DFT results

Crystal; Space group; System; Method; Remark; Result
AuHf3N2; Cmcm; -; r²SCAN; -; theoretical E_gap 0.00 eV
La₂UO₆; Fddd; -; r²SCAN; -; V/N 14.3 A^3/atom
Zr30In5BBi18; P-31m; -; r²SCAN; -; net magnetization 0.00 μB per atom
copper strontium tin selenide; Ama2; -; r²SCAN; -; V/N 25.1 A^3/atom
Zn₉In(CN₂)₁₀; P1; -; r²SCAN; -; enthalpy of formation -0.11 eV/atom
C₂N₂Se; Cmce; -; r²SCAN+rVV10; -; net magnetization 0.00 μB per atom
Pd2Cd3; Immm; -; r²SCAN+rVV10; -; bulk modulus B 115 GPa
Hf₃Au₄Sn₄; I4̄2m; -; r²SCAN; -; bulk modulus B 107 GPa
Cs₃GdSc₂O₆; C2/m; -; r²SCAN; the magnetic order is undecided; "max. atomic moment 6.86 μB; magnetization 0.40 T; energy by which FM order is favored over the best competing order 0.0 meV per magnetic atom"
Cs₂Co₃Ga₁₃; Pmma; -; r²SCAN+rVV10; -; "density ρ 6.48 g/cm³; energy above the convex hull of competing phases 62 meV atom⁻¹; cohesive energy per atom 3.27 eV/atom; density of states at the Fermi energy 0.26 per eV per atom"
BiIn₂O₃F₃; Pnma; (1 0 1) surface; r²SCAN+rVV10; -; E_vac − E_VBM 5.90 eV
ordered Hg₀.₇₅Zn₀.₂₅F; P2₁/c; -; HSE; -; theoretical E_gap 2.35 eV
perovskite calcium hafnium sulfide; -; -; r²SCAN+rVV10; -; enthalpy of formation -2.07 eV/atom
Li₈Ca; I4/mmm; (0 0 1) surface; r²SCAN; -; surface energy 0.44 J/m2
LaScSe₃; Cmcm; ISPIN = 1; r²SCAN+rVV10; -; enthalpy of formation -2.19 eV/atom
TiWFe₄Al₂; R3m; -; r²SCAN; -; "density ρ 8.05 g/cm³; energy above the convex hull of competing phases 103 meV atom⁻¹; cohesive energy per atom 4.95 eV/atom; density of states at the Fermi energy 0.67 per eV per atom"
Co₃Ga₄; Cmmm; (0 1 0) surface, slab: large; learned potential, on a structure that it relaxed and DFT didn't; -; "carbon adsorption energy predicted by a machine-learning interatomic potential on a structure optimised by the potential rather than by DFT 2.57 eV; oxygen adsorption energy predicted by a machine-learning interatomic potential on a structure optimised by the potential rather than by DFT -0.27 eV; adsorption energy of C relative to that of O from a machine-learned potential, on a structure relaxed with that potential rather than DFT 2.84 eV"
FeGa; P6/mmm; (101̄1) surface; r²SCAN; -; surface energy 1.89 J/m2
Sn2Nb2O7; Pc; (010) surface; r²SCAN; -; E_vac − E_VBM 5.96 eV
Cs₂Sc₄O₇; Cmc2₁; -; r²SCAN+rVV10; -; V/N 15.3 A^3/atom
Si₃₉C₄₁; C2; -; HSE; -; theoretical E_gap 2.11 eV
Ac2MgZrTe6; P21/c; (010) surface; r²SCAN+rVV10; -; surface energy 0.60 J/m2
Hf₃Zr₂TiC₄N₂; P2₁/m; -; GGA-PBEsol; -; V/N 11.8 A^3/atom
LuFe₄P₂; P4₂/mnm; (1 1 0) surface; r²SCAN; -; surface energy 1.78 J/m2